Calculated properties

r2SCAN+rVV10 run on otherwise H-covered Si(001)-2×1, band of the Ge-H stretch of GeH bonded to Ge and two Si (one mode per cell) at the reacting site after the step SbH3(g) → SbH2* + H* (at the two atoms of one dimer (bare Ge and bare Ge)), 2.4 nm² cell (remark: the product may have lower forms) finished: harmonic normal-mode frequency = 2061 cm⁻¹, ν_anh (Morse estimate) = 1979 cm⁻¹, harmonic frequency of the deuterated isotopologue (D replacing H) = 1467 cm⁻¹
PBEsol run on SiO₂ (amorphous, surface OH: 4.1 nm⁻²), band of the rock of CH3 bonded to Si (mixed with the antisymmetric Si-C stretch of CH3 bonded to Si; the 3rd highest in wavenumber of 3 such; one mode per cell) at the reacting site after the step O-H* + SiMe3(NMe2) → O-SiMe2(NMe2)* + CH4, cell area 1.5 nm² (remark: such values missed their lab check in r2SCAN+rVV10; one small patch, and a learned potential made the glass; the product may have lower forms) finished: harmonic normal-mode frequency = 670 cm⁻¹